| formula | case | functional | N↑ − N↓ in the atom's Voronoi cell [electrons] | atomic d spin population ρ_d (PAW sphere) [electrons] |
|---|---|---|---|---|
| baddeleyite-type hafnium dioxide | Nb-F pair (Nb_Hf–F_i), charge +1, spin 1/2, about C1 symmetry, nucleus: Hf with 7 O at 2.05 to 2.26 Å, 3.01 Å from the atom with the most spin | HSE06 | -0.006 | -0.005 |